elementary step SiHF2* → SiHF* + F* at the Co/Si-terminated (110) surface of CoSi2
functional: rev-vdW-DF2
remark: not checked against measurements
reaction energy (each species adsorbed separately): 0.36 eV

free-standing Hf0.5Zr0.5O2 slab (parent phase: antipolar orthorhombic Pbca, orientation: (001), cation layers: 6), indexed on a 10.0 × 5.2 × 5.1 Å cell, Hf and Zr in alternate planes, bare, doped with 1 Sr for Hf and 1 O vacancy per 53 Å² cell, dopants in the second cation layer
functional: r²SCAN on r²SCAN+rVV10 geometries
remark: the same calculation in r2SCAN+rVV10 missed its lab check; includes a lasting rearrangement of the host; the doped film is only metastable with the dopants in the middle; includes a rearrangement of a face with the dopants in the middle
segregation energy from the film's middle (negative if favorable): -1.275 eV per Sr

a Si dangling bond (backed by two O and one Ge) near the interface of SiO2 on Ge(001), 1.1 Å into the amorphous SiO2 from interface 2, total charge 0, reaction: Si• + HF → Si-F + H
functional: HISS
remark: one path at one site in one model; not checked against measurements
reaction energy from separated reactants to separated products: -0.65 eV

gaseous AlCl(NH3), name: amminechloroaluminium
functional: binary-encounter-Bethe (BEB) theory on G0W0 levels//ωB97X-D3(BJ)
remark: not checked against measurements
electron energy at the peak of the ionization cross section: 58 eV

amorphous indium gallium zinc oxide with an atomic ratio of In:Ga:Zn = 1:3:2, O atom (bonded to 2 Ga and 2 Zn; 3.33 Å from the defect) at an O vacancy (charge 0; the missing O was bonded to 2 Ga and 2 Zn; nearest metals Zn at 1.5 Å, Ga at 1.5 Å, Zn at 2.3 Å, Ga at 2.3 Å and Ga at 3.5 Å)
functional: LAK on r²SCAN geometries
remark: such values missed their lab check; a learned potential made the glass
quadrupole coupling C_Q of ¹⁷O: 2.19 MHz

a single Au adatom at a close-packed step of Rh(100)
functional: RPBE
remark: the same calculation in r2SCAN+rVV10 missed its lab check on barriers
hopping barrier on the upper terrace: 0.474 eV
hopping barrier along the step's foot: 0.299 eV
barrier for descending the step by a hop, from its upper edge: 0.546 eV
Ehrlich-Schwoebel barrier by a hop (descent saddle less terrace saddle): 0.066 eV

a (001) superlattice of anatase TiO2 and SiO2, 2 and 1 cation planes in turn, stress-free, space group C2/c, the ideal anatase cell's axes a ≤ b, single domain at 0 K and fixed strain
functional: PBEsol
remark: the same calculation in r2SCAN+rVV10 missed its lab check
permittivity between fields of ±1 MV/cm (normal to the layers): 13.2
polarization induced by 1 MV/cm (normal to the layers): 1.08 μC/cm²
energy density stored at 1 MV/cm (normal to the layers): 0.54 J/cm³

Ni2Al3 (space group P-3m1), Ru on Al's site, the lowest of the inequivalent sites, rich limits set by the pure elements or spontaneous vacancies, ignoring other compounds
functional: RPBE on r²SCAN geometries
remark: not checked against measurements
solution energy (Ni-rich, Ru from bulk Ru): 0.90 eV
solution energy (Al-rich, Ru from bulk Ru): 1.89 eV

surface reaction HCOOH_ads → HCO_ads + OH_ads on Ru(0001) with an O precoverage of 9.8 × 10¹⁴ atoms/cm², 1.02 nm² cell
functional: harmonic transition-state theory on r²SCAN+rVV10//rev-vdW-DF2
remark: the same calculation in rev-vdW-DF2 missed its lab check on clean surfaces' barriers; the barrier may be too high, as the path starts above the reactants' lowest state; the layer rearranges into a higher form than its reference, and a lower one may exist; any barrier to entering the layer is left out
log10 of the reaction probability per collision from the gas (300 °C, if the layer doesn't block it): -2.1

SiO2(0001) (α-quartz, 9.7 geminal SiOH/nm²), etch step (*O)SiF3 + SF4(g) → *OSF3 + SiF4(g) (SF4 breaking the last Si-O back bond; once the site has reacted with 1 HF), 1.44 nm² cell
functional: r²SCAN+rVV10
remark: not checked against measurements
adsorption energy before reaction (negative if bound): -0.36 eV
reaction energy (from the separated reactants to the separated products): 0.48 eV
reaction energy (from the separated reactants to the separated products, at the best site found): -0.13 eV
reaction energy (from the separated reactants to the adsorbed products, before desorption): 0.29 eV

clean platinum (111) surface, ordered monolayer of the thiol C7H8S (R-SH → RS* + ½ H2, R = benzyl), 3.75 molecules per nm², 1 per cell
functional: optB88-vdW on rev-vdW-DF2 geometries
remark: not checked against measurements; noisy by about 0.05 eV
work function of the uncoated surface: 6.00 eV

tetragonal (P42/nmc) Hf0.25Zr0.75O2 with Ti on 3.12% of the cation sites, stress-free, one quasi-random Zr24Hf7TiO64 cell
functional: PBEsol
remark: the same calculation in r2SCAN+rVV10 missed its lab check
energy relative to the polar Pca21 phase: 32.2 meV per formula unit

bilayer of ZrSSe (S-Zr-Se from the bottom) in AbC BcA stacking, sites lettered from the bottom, anions in capitals
functional: rev-vdW-DF2 with spin-orbit coupling
remark: not checked against measurements
valence band maximum relative to the vacuum above (at Γ): -5.888 eV
share of the valence band maximum on layer 1 from the bottom: 15 %
share of the valence band maximum on layer 2 from the bottom: 85 %
conduction band minimum relative to the vacuum above (at M): -5.520 eV
share of the conduction band minimum on layer 1 from the bottom: 64 %
share of the conduction band minimum on layer 2 from the bottom: 36 %

the reaction BHOC(CH3)(CHC(CH3)(O))* → BOC(CH3)(CHC(CH3)(O))* + H* on Mo(111)
functional: RPBE//rev-vdW-DF2
activation barrier from the adsorbed reactant: 0.18 eV

F⁻-induced scission of the In–O bond of In(OH)2(H2O)-OSi(OH)3 (a model cluster for In silicate) in water, 3 further explicit waters, etchant at 1 mol/L, a path on which the metal first binds the new group
functional: LC-ωPBE-D3(BJ)/SMD//B3LYP-D4
remark: this method missed its lab check; includes the metal's uptake of water; the metal may hold too few waters; forms with a further bridge, which can be much lower, were left out
Gibbs energy of the product complex relative to the separated reactants (25 °C): -8.3 kJ/mol

ZB AlN containing 12.5% strontium and 12.5% tin (cation basis), stress-free, one quasi-random Al36Sr6Sn6N48 cell
functional: r²SCAN+rVV10
volume per cation site: 23.92 Å³

ordered In0.25Al0.75As (space group P-43m, #215), point defect Pd_In, an ordered alloy
functional: r²SCAN with HSE06 band edges
remark: less sure for a partly filled d or f shell
transition level above valence band (+1/0): 0.41 eV
transition level below conduction band (+1/0): 1.74 eV
transition level above valence band (0/-1): 0.95 eV
transition level below conduction band (0/-1): 1.20 eV
transition level above valence band (-1/-2): 1.66 eV
transition level below conduction band (-1/-2): 0.49 eV

MgO (space group Fm-3m), Os on Mg's site, charge +3, spin 3/2, about Oh symmetry, nucleus: Mg with 6 O at 2.03 to 2.18 Å, 3.06 Å from the atom with the most spin, mean of 12 alike
functional: HSE06
remark: the isotropic part lacks core polarization
isotropic ²⁵Mg hyperfine coupling a: -0.68 MHz
axial ²⁵Mg hyperfine coupling b (A∥ = a + 2b): -0.19 MHz

4H-SiC, point defect Cu_i, 4H polytype, charge +1
functional: HSE06 (partly with r²SCAN force constants) + T-matrix
remark: not checked against measurements; the defect's scattering is probably a little low; a charged defect's resonance can depend on the cell's size; from a small supercell, whose images affect the defect strongly
lowest resonant phonon-scattering frequency (sharp or broad, from the scattering phase shifts): 5.0 THz

perovskite BaZrO3 with 1 La for Ba and 1 K for Ba in 8 formula units, lowest arrangement found, stress-free, space group P-4m2, pseudocubic axes a ≤ b ≤ c
functional: PBEsol
remark: not checked against measurements
lattice constant a: 4.143 Å
lattice constant b: 4.143 Å
lattice constant c: 4.184 Å
volume per formula unit: 71.82 Å³
mean bond angle at the anions that join octahedra: 167.0 degrees

gaseous NbCl5(OMe2)⁺, doublet, cation of: pentachloro(dimethyl ether)niobium
functional: ωB97X-D3(BJ)
Hirshfeld charge on the Nb atom: 0.76 e
least positive Hirshfeld charge on one Cl atom: -0.04 e
most positive Hirshfeld charge on one Cl atom: 0.03 e
Hirshfeld charge on the dimethyl ether ligand: 0.29 e
Hirshfeld spin population on the Nb atom: 0.00
lowest Hirshfeld spin population on one Cl atom: 0.00

β-Si3N4 (space group P6_3/m, #176), (V_N–B_Si) defect complex, on the N site with 3 Si neighbours at a mean 1.73 Å, net spin 1 μB at charge +1 and 0 μB at charge 0
functional: HISS
remark: one charge is never the lowest (negative U); such values missed their lab check
vertical emission energy if radiative (electron capture at charge +1): 3.45 eV
vertical photoionization energy (hole release from charge +1): 3.17 eV

initially bare NiAl(110), after adsorbing 8.7 N per nm², 0.92 nm² cell
functional: r²SCAN+rVV10
remark: a rebuilt layer, which a real surface needn't reach
mean Bader charge (added N bonded to 3 Al): -2.35 e
mean N-Al bond length (added N bonded to 3 Al): 1.834 Å

InGaZnO4 (amorphous, low density, 5.53 g/cm³), In atom (neighbours O at 2.12, 2.15 and 2.17 Å; H at 1.78 Å; nearest metal Ga at 3.34 Å; 1.78 Å from the defect) at an O vacancy with one H 2.6 Å away (charge 0; as H on metal; the missing O was bonded to 4 In; the metals nearest to the vacant site are In at 2.1 Å, In at 2.2 Å, In at 2.6 Å, In at 2.7 Å and Ga at 3.6 Å)
functional: HSE06 on r²SCAN geometries
remark: a learned potential made the glass; this form is never the stable one in HSE06
net s spin on the atom (in its PAW sphere): 0.024 electrons
net p spin on the atom (in its PAW sphere): 0.062 electrons
net d spin on the atom (in its PAW sphere): 0.008 electrons

diamond cubic Si (space group Fd-3m), Ga on Si's site next to interstitial Mn, charge 0, spin 2, about Cs symmetry, nucleus: Mn with 9 Si at 2.45 to 2.80 Å and 1 Ga at 2.49 Å, part of the defect and with the most spin
functional: HSE06
remark: transition-metal guests' couplings missed their lab check; the orbital term is left out, and may be large
principal ⁵⁵Mn hyperfine value (smallest in size): -93.4 MHz
principal ⁵⁵Mn hyperfine value (middle in size): -106 MHz
principal ⁵⁵Mn hyperfine value (largest in size): -130 MHz
core-polarization part of the isotropic ⁵⁵Mn hyperfine coupling: -237 MHz

w-AlN, (Li_Al–Ca_Al) defect complex, in its lowest form at each charge
functional: HSE06
remark: the pair may not be bound; its two charges lie on unlike sites or axes; not checked against measurements
transition level above the valence band top at a hydrostatic volume change of -1.5% (-2/-3): 2.639 eV
transition level above the valence band top at a hydrostatic volume change of +1.5% (-2/-3): 2.606 eV
transition level above the valence band top at -2% biaxial strain in the (001) plane (-2/-3): 2.825 eV
transition level above the valence band top at +2% biaxial strain in the (001) plane (-2/-3): 2.392 eV
transition level above the valence band top at -1% strain under uniaxial stress along [100] in the most favourable orientation (-2/-3): 2.669 eV
transition level above the valence band top at +1% strain under uniaxial stress along [100] in the most favourable orientation (-2/-3): 2.581 eV

perovskite KTaO3:Nb (4 Nb_Ta per 8 f.u.), one quasi-random cell, stress-free, space group Cc, pseudocubic axes a ≤ b ≤ c
functional: PBEsol on r²SCAN+rVV10 geometries
remark: this method missed its lab check
optical permittivity along a: 5.58
optical permittivity along b: 5.58
optical permittivity along c: 5.58

amorphous indium gallium zinc oxide with an atomic ratio of In:Ga:Zn = 1:2:1, O atom (bonded to 1 In, 1 Ga and 1 Zn; 3.26 Å from the defect) at an O vacancy holding one H (charge +1; as H on metal; the missing O was bonded to 1 In, 1 Ga and 1 Zn; nearest metals Ga at 1.8 Å, Zn at 2.3 Å, In at 2.6 Å, Ga at 3.2 Å and Zn at 3.3 Å)
functional: HSE06 on r²SCAN geometries
remark: such values missed their lab check; a learned potential made the glass
quadrupole coupling C_Q of ¹⁷O: 5.16 MHz

Si0.5Ge0.5(100)-(2×1), with one Cl on each dimer atom, etch step (*Ge)2(*SiCl)GeCl → the surface without it + GeCl2(g) (GeCl2 leaving, with its neighbour's Cl), at a site where one Ge atom starts bonded to Cl at 2.16, Ge at 2.44, Ge at 2.45, Si at 2.47 Å, 1.22 nm² cell
functional: rev-vdW-DF2//r²SCAN+rVV10
remark: r2SCAN+rVV10 missed its lab check on desorption; for the first to leave a perfect terrace; one random arrangement of the alloy
reaction energy (to the separated products): 3.80 eV

restructured clean monoclinic HfO2(001) slab, recoil ejection of Hf from the surface, kick along the outward normal to the Hf atom, which has 5 Hf-O bonds to the surface and lies 0.92 Å below the highest atom, 1.06 nm² cell at 0 K, one trajectory after a recoil of 15.09 eV, the departing fragment being the kicked atoms with any ligands that hung on them, less any that have broken away
functional: r²SCAN molecular dynamics
remark: may be off, as the trajectory didn't conserve energy well
magnetic moment within the departing fragment's atomic spheres (at 136.87 fs): 0.00 μB
magnetic moment within the departing fragment's atomic spheres (at 174.1 fs): 0.00 μB
magnetic moment within the departing fragment's atomic spheres (at 217.67 fs): 0.00 μB

non-crystalline Ga-Zn oxide of metal composition Ga:Zn = 2:1, Zn atom (bonded to 4 O; to 5 O without the defect; 2.52 Å from the defect) at an O vacancy (charge 0; the missing O was bonded to 2 Ga and 2 Zn; nearest metals Ga at 1.6 Å, Ga at 1.8 Å, Zn at 2.5 Å, Zn at 2.6 Å and Zn at 2.8 Å)
functional: HSE06 on r²SCAN geometries
remark: such values missed their lab check; a learned potential made the glass; the sign means little, as η is near 1
quadrupole coupling C_Q of ⁶⁷Zn: -27.8 MHz

interstitial indium near the interface between amorphous HfO2 and the underlying amorphous In3GaZn2O8, 0.7 Å into the amorphous In3GaZn2O8 from interface 1, bonded to 5 O at charge +3, bonded to 1 Hf + 3 O + 1 Zn at charge +1
functional: r2SCAN
remark: one site in one model; one charge is only metastable; the glass itself may hold the carrier; the same calculation in HSE06 missed its lab check
transition level above valence band of amorphous In3GaZn2O8 (+3/+2): 1.87 eV
transition level above valence band of amorphous In3GaZn2O8 (+3/+1): 1.44 eV